Crystal	Symmetry	System	Method	Remark	Result	lab value
Al2InP3(11-20) surface	P3m1	5.9 Å film	DFT (PBEsol)	-	calculated direct band gap 0.588 eV	-
Ni2GeSi(010) surface	Pmc21	11.2 Å film	DFT (PBEsol)	-	surface energy per unit area 2.2 J m⁻²	-
PbSnMg4O8	F-43m	-	SevenNet-l3i5 (machine-learned potential)	-	Hill-averaged shear modulus G_H 50.37 GPa; VRH Young's modulus 132.7 GPa; max. Γ phonon freq. (computed cell) 657.1 cm-1; ΔE_mix vs. Fd-3m Mg2PbO4 and Fd-3m Mg2SnO4 7.855 meV per atom; ν_H 0.318; v_L (polycrystal) 5.894 km/s	-
Ga3InSe3S	P3m1	neutral S self-interstitial, 32-atom cell	PBE+D3(BJ)	-	max. displacement of host atoms 1.103 Å	-
tantalum(IV) telluride (TaTe2)	P63/mmc	2D form, 1 layer	DFT (PBE)	-	work function 4.9 eV	-
W2B	I4/mcm	Ti substituting for W, under -2% of biaxial strain in the (001) plane, 1 in 16	PET-OMat-S (machine-learned potential)	-	energy of substitution -1.1 eV	-
YAlO3	R32	-	DFT (PBE)	doubtful: it includes the strain energy of another functional's geometry	heat of formation -3.1 eV/atom	YAlO3 (perovskite, Pnma): formation enthalpy = -1813.4 kJ/mol (298 K)
Cu4ZnHgSi2Se8	C2	-	DFT (PBE)	-	ΔE_mix vs. I-4 Cu2HgSiSe4 and I-4 Cu2ZnSiSe4 3.977 meV per atom; harmonic mean of the directional hole effective masses 0.169 mₑ	-